HfZr3Pd2 in P4mm by PBEsol → bulk resistivity at room temperature 20.7 micro-ohm cm
BePbGe2P4 in No. 82 by r²SCAN+D3(BJ) → density of states N(E) averaged over approximately E_F ± 0.2 eV 0.456 states/eV per atom
ordered GaP0.2As0.8 in No. 82 by r2SCAN → calculated density 5.078 g/cm^3, average nearest-neighbour interatomic distance 2.410 Å, lattice parameter a 8.889 Å, unit-cell parameter c 5.622 Å, mean bond length between the Ga site and its 4 nearest neighbours 2.435 Å
MgSc2Au in No. 123 by HSE03+SOC → calculated bandgap energy 0.00 eV